Compound & Space group & Case & experiment & Method & Remark & Result \\
\hline
marcasite-type RuSb2 & Pnnm & (100) surface, 15.0 Å film & - & revPBE & doubtful: it includes the strain energy of another functional's geometry & γ_surf 1.48 J/m^2 \\
ordered BiSbSe0.5Te2.5 & - & neutral Se-on-Te antisite defect (next to 1 Bi and 2 Sb) in a sheet, 20 atoms/cell & - & DFT (PBE) & doubtful & electron affinity (EA) 4.67 eV \\
TiO2 (10-11) surface & P3121 & 3.9 Å thin film & TiO2 (anatase, I41/amd): ionisation energy 7.3 eV (valence band maximum relative to vacuum) & LDA+U & - & IP 7.55 eV \\
Ta2O5 (010) surface & Cmmm & 13.0 Å thin film & - & DFT (PBEsol) & - & γ_surf 0.76 J/m^2 \\
ordered ZnGa0.5Al1.5O4 & R-3m & neutral Zn vacancy, 28 atoms/cell & - & DFT (PBE) & - & net magnetic moment of the simulation cell (spin only) 2 μ_B; maximum site-projected spin moment 0.415 μ_B \\
LaGaSc2O6 & R3 & neutral Sc vacancy (site 1 of 2), 40-atom cell, from the pure elements & - & DFT (PBE) & - & formation enthalpy 11.87 eV \\
Au2O3 (010) surface & Fdd2 & 6.5 Å thin film & - & DFT (PBEsol) & - & electron affinity (EA) 6.09 eV \\
Al2O3 (11-20) surface & R-3 & 7.2 Å thin film & - & DFT (PBEsol) & - & average distance from each atom to its closest neighbor 1.807 Å; film thickness t from the outermost nuclear positions 6.666 Å; separation of the closest pair of atoms 1.714 Å \\
hexagonal close-packed Li & - & Cd at a substitutional site, substitution level 1/48 & - & DFT (LDA) & - & electronic DOS in a window of about ±0.4 eV centered on the Fermi energy 0.457 states/eV per atom \\
FeCo2Si6 & P-3m1 & - & - & DFT (PBEsol) & - & bulk modulus B_0 193 GPa \\
MoGeSi & I4mm & - & - & AM05 & - & electronic DOS in a window of about ±0.4 eV centered on the Fermi energy 0.173 states/eV per atom \\
Hf2Ti7 & Amm2 & (010) surface, 13.6 Å film & - & DFT (PBE) & - & WF 4.17 eV \\
ordered PbHf0.5Ti0.5O3 & P4mm & neutral O vacancy (next to 1 Hf and 1 Ti), supercell size: 30 atoms, reference: pure elements & - & DFT (LDA) & doubtful: it includes the strain energy of another functional's geometry & formation enthalpy 5.68 eV \\
AlGa2As3 (11-20) surface & P3m1 & 6.0 Å thin film & - & HSE06@PBE & - & calculated band-gap energy 0.94 eV \\
tetragonal SnO & - & - & - & PBE+D3 & - & electronic DOS in a window of about ±0.2 eV centered on the Fermi energy 0.038 states/eV per atom \\
Si2CGe & R3m & - & - & DFT (PBE) & - & length of lattice vector a 3.459 Å; c lattice constant 17.95 Å; mass density 3.773 g/cm³; average distance from each atom to its closest neighbor 2.050 Å; separation of the closest pair of atoms 1.918 Å \\